First-principles data

[r²SCAN+rVV10] Al₃O₃N glass, reaction Al-N + H2O → Al-OH + H-N of one molecule with one Al-N bond, at one 1.78 Å bond picked as typical, with the attacked Al bonded to 2 O and 2 N, and the leaving N to 4 Al at angles of 94°, 110° and 116° to the bond, before the molecule comes (remark: a learned potential made the glass): net Bader charge of the aluminum atom under attack = 2.43 e, Bader charge of the leaving nitrogen = -2.39 e
[r²SCAN+rVV10] amorphous Al2O3, reaction Al-O + CH3OH → Al-OCH3 + H-O of one molecule with one Al-O bond, at one 2.08 Å bond picked for a low transition state, with the attacked Al bonded to 5 O, and the leaving O to 3 Al at angles of 88° and 125° to the bond, in the product (remark: a learned potential made the glass; other bonds change too; the attacked bond doesn't fully break): net Bader charge of the aluminum atom under attack = 2.52 e, Bader charge of the leaving oxygen = -1.54 e, Bader charge of the oxygen from the molecule = -1.42 e, Bader charge of the transferred hydrogen = 0.67 e
[r²SCAN+rVV10] amorphous Al2SiO5, reaction Al-O + H2O → Al-OH + H-O of one molecule with one Al-O bond, at one 1.87 Å bond picked as typical, with the attacked Al bonded to 5 O, and the leaving O to 4 Al at angles of 84°, 123° and 138° to the bond, before the molecule comes (remark: a learned potential made the glass): net Bader charge of the aluminum atom under attack = 2.51 e, Bader charge of the leaving oxygen = -1.68 e
[r²SCAN+rVV10] amorphous AlN, reaction Al-N + HCl → Al-Cl + H-N of one molecule with one Al-N bond, at one 1.89 Å bond picked as typical, with the attacked Al bonded to 4 N, and the leaving N to 4 Al at angles of 100°, 121° and 122° to the bond, in the product (remark: a learned potential made the glass; other bonds change too; the molecule falls apart with no barrier; the attacked bond doesn't fully break): net Bader charge of the aluminum atom under attack = 2.42 e, Bader charge of the leaving nitrogen = -2.04 e, Bader charge of the chlorine from the molecule = -1.01 e, Bader charge of the transferred hydrogen = 0.40 e
[r²SCAN+rVV10] HfAl₂O₅ glass, reaction Al-O + NH3 → Al-NH2 + H-O of one molecule with one Al-O bond, TS for attack on Al at one typical site: 1.82 Å bond, Al with 5 O neighbors, leaving O with 3 Al neighbors, angles to the bond 98° and 132° (remark: a learned potential made the glass; other bonds change too; the attacked bond doesn't fully break): net Bader charge of the aluminum atom under attack = 2.51 e, Bader charge of the leaving oxygen = -1.57 e, Bader charge of the nitrogen from the molecule = -1.50 e, Bader charge of the transferred hydrogen = 0.54 e
[r²SCAN+rVV10] MgAl₂O₄ glass, reaction Al-O + H2O → Al-OH + H-O of one molecule with one Al-O bond, at one 1.75 Å bond picked for a low product, with the attacked Al bonded to 4 O, and the leaving O to 2 Al and 1 Mg at angles of 96° and 132° to the bond, before the molecule comes (remark: a learned potential made the glass): net Bader charge of the aluminum atom under attack = 2.47 e, Bader charge of the leaving oxygen = -1.66 e
[r²SCAN+rVV10] Zr₂Al₂O₇ glass, reaction Al-O + HF → Al-F + H-O of one molecule with one Al-O bond, at one 1.76 Å bond picked for a low product, with the attacked Al bonded to 4 O, and the leaving O to 3 Al at angles of 116° and 141° to the bond, before the molecule comes (remark: a learned potential made the glass): net Bader charge of the aluminum atom under attack = 2.48 e, Bader charge of the leaving oxygen = -1.66 e